Q: What does r²SCAN give for HfO2 with the monoclinic P21/c structure, Al acceptors on 18.8% of the cation sublattice, O-site vacancies (4.69%) providing charge compensation (0 GPa, Hf26Al6O61 quasirandom supercell, single configuration) (remark: not checked against measurements)?
A: The smallest pseudocubic lattice constant is 5.080 Å, the intermediate axis length of the pseudocubic unit cell is 5.081 Å and the maximum pseudocubic lattice parameter is 5.266 Å.

Task: estimate the GGA-PBEsol result for Ca:Hf0.5Zr0.5O2 in the antipolar Pbca phase, 3.12 cation% Ca, with compensating V_O on 1.56% of O sites (film constrained in plane to the (001) net of the polar phase, biaxially strained by +3%, own lowest-energy orientation, alloy modeled by one Zr16Hf15CaO63 SQS) (remark: not checked against measurements).
Answer: smallest pseudocubic lattice constant 4.898 Å, intermediate axis length of the pseudocubic unit cell 5.190 Å and maximum pseudocubic lattice parameter 5.402 Å

Task: estimate the r2SCAN+rVV10 result for tetragonal (P42/nmc) ZrO2 with Ti on 37.5% of the cation sites (stress-free, one quasi-random Zr20Ti12O64 cell) (remark: not checked against measurements; the tetragonal cell is distorted, and is tetragonal only on average).
Answer: smallest pseudocubic lattice constant 4.962 Å, intermediate axis length of the pseudocubic unit cell 5.002 Å and maximum pseudocubic lattice parameter 5.260 Å

Q: What does r²SCAN give for tetragonal (P42/nmc) ZrO2:Tb with Tb at a cation-site fraction of 6.25% and compensating V_O at an O-site fraction of 1.56% (0 GPa, Zr30Tb2O63 quasirandom supercell, single configuration) (remark: not checked against measurements)?
A: The smallest pseudocubic lattice constant is 5.112 Å, the intermediate axis length of the pseudocubic unit cell is 5.119 Å and the maximum pseudocubic lattice parameter is 5.211 Å.

Q: What does r2SCAN+rVV10 give for tetragonal (P42/nmc) ZrO2:Gd with Gd at a cation-site fraction of 6.25% and compensating V_O at an O-site fraction of 1.56% (film constrained in plane to the (001) net of the polar phase, biaxially strained by -3%, own lowest-energy orientation, alloy modeled by one Zr30Gd2O63 SQS) (remark: not checked against measurements)?
A: The smallest pseudocubic lattice constant is 4.935 Å, the intermediate axis length of the pseudocubic unit cell is 5.118 Å and the maximum pseudocubic lattice parameter is 5.236 Å.

Q: What does r2SCAN+rVV10 give for Hf0.5Zr0.5O2 (Pca2₁) (film constrained in plane to the (001) net of the polar phase, biaxially strained by +3%, own lowest-energy orientation, alloy modeled by one Hf16Zr16O64 SQS) (remark: not checked against measurements)?
A: The smallest pseudocubic lattice constant is 4.951 Å, the intermediate axis length of the pseudocubic unit cell is 5.191 Å and the maximum pseudocubic lattice parameter is 5.408 Å.

Q: What does HSE give for monoclinic HfO2, space group P21/c, with La on 12.5% and W on 6.25% of cation sites (0 GPa, Hf26La4W2O64 quasirandom supercell, single configuration) (remark: not checked against measurements; the monoclinic phase is strongly distorted)?
A: The smallest pseudocubic lattice constant is 5.142 Å, the intermediate axis length of the pseudocubic unit cell is 5.217 Å and the maximum pseudocubic lattice parameter is 5.499 Å.

Task: estimate the LDA result for Si-substituted Pca2₁ Hf0.5Zr0.5O2, 6.25% of cation sites (film constrained in plane to the (001) net of the polar phase, biaxially strained by +2%, own lowest-energy orientation, alloy modeled by one Hf15Zr15Si2O64 SQS) (remark: not checked against measurements).
Answer: smallest pseudocubic lattice constant 4.920 Å, intermediate axis length of the pseudocubic unit cell 5.079 Å and maximum pseudocubic lattice parameter 5.331 Å

Task: estimate the LDA result for tetragonal (P42/nmc) Hf0.5Zr0.5O2 with Ge on 6.25% of the cation sites and Ti on 6.25% of the cation sites (stress-free, one quasi-random Hf14Zr14Ge2Ti2O64 cell) (remark: not checked against measurements; the tetragonal cell is distorted, and is tetragonal only on average; the atoms moved further after the cell was relaxed, which leaves some stress).
Answer: smallest pseudocubic lattice constant 4.989 Å, intermediate axis length of the pseudocubic unit cell 4.999 Å and maximum pseudocubic lattice parameter 5.130 Å

Q: What does LDA give for Y:HfO2 in the antipolar Pbca phase, 12.5 cation% Y, with compensating V_O on 3.12% of O sites (0 GPa, Hf28Y4O62 quasirandom supercell, single configuration)?
A: The smallest pseudocubic lattice constant is 4.998 Å, the intermediate axis length of the pseudocubic unit cell is 5.061 Å and the maximum pseudocubic lattice parameter is 5.194 Å.

Task: estimate the r²SCAN result for Yb:HfO2 in the antipolar Pbca phase, 12.5 cation% Yb, with compensating V_O on 3.12% of O sites (0 GPa, Hf28Yb4O62 quasirandom supercell, single configuration) (remark: not checked against measurements).
Answer: smallest pseudocubic lattice constant 5.046 Å, intermediate axis length of the pseudocubic unit cell 5.114 Å and maximum pseudocubic lattice parameter 5.246 Å

Q: What does LDA give for tetragonal (P42/nmc) Hf0.5Zr0.5O2:Mg with Mg at a cation-site fraction of 6.25% and compensating V_O at an O-site fraction of 3.12% (film constrained in plane to the (001) net of the polar phase, biaxially strained by +2%, own lowest-energy orientation, alloy modeled by one Hf15Zr15Mg2O62 SQS) (remark: not checked against measurements; the tetragonal cell is distorted, and is tetragonal only on average)?
A: The smallest pseudocubic lattice constant is 4.970 Å, the intermediate axis length of the pseudocubic unit cell is 5.102 Å and the maximum pseudocubic lattice parameter is 5.270 Å.

Task: estimate the r2SCAN+rVV10 result for antipolar orthorhombic (Pbca) ZrO2 with Y on 6.25% of the cation sites and Ta on 6.25% of the cation sites (clamped to the polar phase's (001) plane at 0% biaxial strain, in its own lowest orientation, one quasi-random Zr28Y2Ta2O64 cell) (remark: not checked against measurements).
Answer: smallest pseudocubic lattice constant 5.043 Å, intermediate axis length of the pseudocubic unit cell 5.069 Å and maximum pseudocubic lattice parameter 5.274 Å

Q: What does r2SCAN+rVV10 give for tetragonal (P42/nmc) Hf0.5Zr0.5O2:Ga with Ga at a cation-site fraction of 12.5% and compensating V_O at an O-site fraction of 3.12% (film constrained in plane to the (111) net of the polar phase, biaxially strained by -2%, own lowest-energy orientation, alloy modeled by one Hf14Zr14Ga4O62 SQS) (remark: not checked against measurements; the tetragonal cell is distorted, and is tetragonal only on average)?
A: The smallest pseudocubic lattice constant is 5.033 Å, the intermediate axis length of the pseudocubic unit cell is 5.063 Å and the maximum pseudocubic lattice parameter is 5.137 Å.

Task: estimate the r2SCAN+rVV10 result for 6.25 cat.% Gd + 3.12 cat.% Ce co-doped tetragonal HfO2 (P42/nmc) with compensating O vacancies on 1.56% of O sites (0 GPa, Hf29Gd2CeO63 quasirandom supercell, single configuration) (remark: not checked against measurements).
Answer: smallest pseudocubic lattice constant 5.094 Å, intermediate axis length of the pseudocubic unit cell 5.102 Å and maximum pseudocubic lattice parameter 5.168 Å

Task: estimate the LDA result for tetragonal (P42/nmc) HfO2 with Al on 6.25% of the cation sites and compensating vacancies on 1.56% of the O sites (clamped to the polar phase's (001) plane at +1% biaxial strain, in its own lowest orientation, one quasi-random Hf30Al2O63 cell) (remark: not checked against measurements; the tetragonal cell is distorted, and is tetragonal only on average).
Answer: smallest pseudocubic lattice constant 4.979 Å, intermediate axis length of the pseudocubic unit cell 5.008 Å and maximum pseudocubic lattice parameter 5.218 Å

Q: What does GGA-PBEsol give for Sm:HfO2 in the antipolar Pbca phase, 6.25 cation% Sm, with compensating V_O on 1.56% of O sites (0 GPa, Hf30Sm2O63 quasirandom supercell, single configuration) (remark: not checked against measurements)?
A: The smallest pseudocubic lattice constant is 5.031 Å, the intermediate axis length of the pseudocubic unit cell is 5.077 Å and the maximum pseudocubic lattice parameter is 5.238 Å.

Task: estimate the r2SCAN+rVV10 result for Hf0.75Zr0.25O2 with the monoclinic P21/c structure, Ba acceptors on 3.12% of the cation sublattice, O-site vacancies (1.56%) providing charge compensation (0 GPa, Hf23Zr8BaO63 quasirandom supercell, single configuration) (remark: not checked against measurements).
Answer: smallest pseudocubic lattice constant 5.099 Å, intermediate axis length of the pseudocubic unit cell 5.223 Å and maximum pseudocubic lattice parameter 5.272 Å

Q: What does GGA-PBEsol give for aluminum and fluorine co-doped monoclinic Hf0.5Zr0.5O2 (P21/c) with cation-site and anion-site dopant fractions of 12.5% and 6.25% respectively (0 GPa, Hf14Zr14Al4O60F4 quasirandom supercell, single configuration) (remark: not checked against measurements)?
A: The smallest pseudocubic lattice constant is 5.074 Å, the intermediate axis length of the pseudocubic unit cell is 5.114 Å and the maximum pseudocubic lattice parameter is 5.317 Å.

Task: estimate the LDA result for antipolar Hf0.5Zr0.5O2 (orthorhombic, Pbca, No. 61) with cation-site occupancies of 6.25% Al and 3.12% Ge and a compensating O-site vacancy fraction of 1.56% (0 GPa, Zr15Hf14Al2GeO63 quasirandom supercell, single configuration) (remark: not checked against measurements).
Answer: smallest pseudocubic lattice constant 4.951 Å, intermediate axis length of the pseudocubic unit cell 4.981 Å and maximum pseudocubic lattice parameter 5.158 Å

Q: What does GGA-PBEsol give for Pca2₁ Hf0.5Zr0.5O2 with 6.25% Ga on cation sites, compensated by vacancies on 1.56% of O sites (film constrained in plane to the (001) net of the polar phase, biaxially strained by +3%, own lowest-energy orientation, alloy modeled by one Hf15Zr15Ga2O63 SQS) (remark: not checked against measurements)?
A: The smallest pseudocubic lattice constant is 4.935 Å, the intermediate axis length of the pseudocubic unit cell is 5.174 Å and the maximum pseudocubic lattice parameter is 5.392 Å.

Q: What does r²SCAN give for antipolar orthorhombic (Pbca) ZrO2 with Sc on 6.25% of the cation sites and compensating vacancies on 1.56% of the O sites (clamped to the polar phase's (111) plane at +3% biaxial strain, in its own lowest orientation, one quasi-random Zr30Sc2O63 cell) (remark: not checked against measurements)?
A: The smallest pseudocubic lattice constant is 5.120 Å, the intermediate axis length of the pseudocubic unit cell is 5.173 Å and the maximum pseudocubic lattice parameter is 5.317 Å.

Task: estimate the r2SCAN+rVV10 result for HfO2 in the orthorhombic Pbcn structure with 6.25% Si substitution on the cation sublattice (film constrained in plane to the (111) net of the polar phase, biaxially strained by +2%, own lowest-energy orientation, alloy modeled by one Hf30Si2O64 SQS) (remark: not checked against measurements).
Answer: smallest pseudocubic lattice constant 4.948 Å, intermediate axis length of the pseudocubic unit cell 5.127 Å and maximum pseudocubic lattice parameter 5.529 Å

Task: estimate the LDA result for Fe:Hf0.5Zr0.5O2 in the antipolar Pbca phase, 12.5 cation% Fe, with compensating V_O on 3.12% of O sites (0 GPa, Hf14Zr14Fe4O62 quasirandom supercell, single configuration) (remark: not checked against measurements).
Answer: smallest pseudocubic lattice constant 4.973 Å, intermediate axis length of the pseudocubic unit cell 4.981 Å and maximum pseudocubic lattice parameter 5.151 Å

Q: What does GGA-PBEsol give for Ti-substituted Pca2₁ ZrO2, 6.25% of cation sites (film constrained in plane to the (111) net of the polar phase, biaxially strained by +2%, own lowest-energy orientation, alloy modeled by one Zr30Ti2O64 SQS) (remark: not checked against measurements)?
A: The smallest pseudocubic lattice constant is 5.065 Å, the intermediate axis length of the pseudocubic unit cell is 5.081 Å and the maximum pseudocubic lattice parameter is 5.310 Å.

Q: What does r²SCAN give for ZrO2 with the monoclinic P21/c structure, Ga acceptors on 6.25% of the cation sublattice, O-site vacancies (1.56%) providing charge compensation (film constrained in plane to the (001) net of the polar phase, biaxially strained by -3%, own lowest-energy orientation, alloy modeled by one Zr30Ga2O63 SQS) (remark: not checked against measurements)?
A: The smallest pseudocubic lattice constant is 4.910 Å, the intermediate axis length of the pseudocubic unit cell is 5.122 Å and the maximum pseudocubic lattice parameter is 5.447 Å.

Q: What does LDA give for tetragonal (P42/nmc) ZrO2 with Y on 6.25% of the cation sites, Ga on 6.25% of the cation sites and compensating vacancies on 3.12% of the O sites (stress-free, one quasi-random Zr28Y2Ga2O62 cell) (remark: not checked against measurements)?
A: The smallest pseudocubic lattice constant is 5.038 Å, the intermediate axis length of the pseudocubic unit cell is 5.070 Å and the maximum pseudocubic lattice parameter is 5.072 Å.

Task: estimate the LDA result for tetragonal (P42/nmc) HfO2 with uncompensated vacancies on 3.12% of the O sites (clamped to the polar phase's (111) plane at 0% biaxial strain, in its own lowest orientation, Hf32O62 cell) (remark: not checked against measurements).
Answer: smallest pseudocubic lattice constant 4.995 Å, intermediate axis length of the pseudocubic unit cell 4.995 Å and maximum pseudocubic lattice parameter 5.106 Å

Q: What does r²SCAN give for tetragonal (P42/nmc) Hf0.75Zr0.25O2:Al with Al at a cation-site fraction of 12.5% and compensating V_O at an O-site fraction of 3.12% (0 GPa, Hf21Zr7Al4O62 quasirandom supercell, single configuration) (remark: not checked against measurements; the tetragonal cell is distorted, and is tetragonal only on average)?
A: The smallest pseudocubic lattice constant is 5.050 Å, the intermediate axis length of the pseudocubic unit cell is 5.053 Å and the maximum pseudocubic lattice parameter is 5.190 Å.

Q: What does GGA-PBEsol give for Pca2₁ Hf0.5Zr0.5O2 with 6.25% Y on cation sites, compensated by vacancies on 1.56% of O sites (film constrained in plane to the (001) net of the polar phase, biaxially strained by +3%, own lowest-energy orientation, alloy modeled by one Hf15Zr15Y2O63 SQS) (remark: not checked against measurements)?
A: The smallest pseudocubic lattice constant is 4.958 Å, the intermediate axis length of the pseudocubic unit cell is 5.201 Å and the maximum pseudocubic lattice parameter is 5.411 Å.

Q: What does GGA-PBEsol give for HfO2 with the monoclinic P21/c structure, Gd acceptors on 12.5% of the cation sublattice, O-site vacancies (3.12%) providing charge compensation (film constrained in plane to the (001) net of the polar phase, biaxially strained by +2%, own lowest-energy orientation, alloy modeled by one Hf28Gd4O62 SQS) (remark: not checked against measurements)?
A: The smallest pseudocubic lattice constant is 5.161 Å, the intermediate axis length of the pseudocubic unit cell is 5.165 Å and the maximum pseudocubic lattice parameter is 5.355 Å.

Q: What does GGA-PBEsol give for the nonpolar orthorhombic Pbcn polymorph of Hf0.5Zr0.5O2 at cation fractions of 6.25% In and 6.25% Ta (0 GPa, Hf14Zr14In2Ta2O64 quasirandom supercell, single configuration) (remark: not checked against measurements)?
A: The smallest pseudocubic lattice constant is 4.931 Å, the intermediate axis length of the pseudocubic unit cell is 5.199 Å and the maximum pseudocubic lattice parameter is 5.709 Å.